DFT results

compound  symmetry  case  method  remark  result
zinc-blende ZnSe  F-43m  P incorporated on the Se sublattice ($\mathrm{P_{Se}}$), global-minimum configuration found for each charge state  HSEsol  not checked against measurements  relaxation volume in charge state -1 with the Fermi level at the valence band maximum -5.0 Å³; relaxation volume ΔV$_{rel}$ of the -1 charge state, Fermi energy at the conduction band edge -15.7 Å³; formation energy shift per percent of tensile biaxial (001) strain, q = -1, at E$_{F}$ = E$_{V}$ 17 meV/%; rate of change of formation energy with axial tensile strain, stress applied along [110] only, charge -1, electron chemical potential at the valence band maximum 9 meV/%
transition state for diffusion of N into the Si-terminated hexagonal MoSi2(10-11) surface  -  Γ_N = 5.6 nm⁻² (4 atoms per cell), only the most weakly bound adatom displaced, between the most stable site 0–2.15 Å deep and the most stable site 2.15–4.3 Å deep  rev-vdW-DF2  the layer reconstructs the surface, and other reconstructions may be lower  largest shift in a host atom's position caused by all nitrogen atoms in the cell 1.25 Å; N-induced host strain energy (supercell total for all N atoms) 4.09 eV
Re–Os pair (neutral atoms, isolated)  -  zero of energy at infinitely separated atoms, lowest electronic state obtained  scalar-relativistic PBE0  not checked against measurements  pair potential V(r) at r = 1 Å 283.9 eV
a-Ga$_{2}$O$_{3}$  -  Ga atom (bonded to 4 O at 1.83 to 1.92 Å), quenched, defect-free, sample ID 7  DFT-r2SCAN  such values missed their lab check; a learned potential made the glass  ⁷¹Ga quadrupolar coupling constant C_Q 27.7 MHz; asymmetry parameter of the nuclear quadrupole interaction 0.33
bare hexagonal La$_{2}$O$_{3}$(0001)  -  ordered monolayer of the thiol C4H10S (R-SH → RS* + H*, R = butyl, H* on a surface anion), areal density 3.74 nm⁻², 2-molecule supercell  BEEF-vdW on rev-vdW-DF2 geometries  not checked against measurements; includes a rearrangement of the surface  energy change per molecule on reaction of the gas with the uncoated surface (negative if energy is released) -1.31 eV
gas-phase dissociative electron attachment e⁻ + SeCl(OtBu) → SeCl⁻ + OtBu  -  -  PBE0-D3(BJ)//ωB97X-D3(BJ)  not checked against measurements  thermochemical threshold E$_{th}$(0 K) -0.04 eV
0.25 ML O(fcc)/Ir(111)-(2×2)  -  intact adsorbed CH3, coverage 0.98 × 10¹⁴ cm⁻²  r²SCAN on r²SCAN+rVV10 geometries  -  work function of the adsorbate-covered surface 5.60 eV
single interstitial Ru atom in a-La$_{2}$Hf$_{2}$O$_{7}$  -  for q = -1, averaged over cells with only the lowest-energy site of each counted  DFT-r2SCAN  a learned potential made the glass  Bader partial charge of ruthenium -0.32 e; total magnetisation 1 μB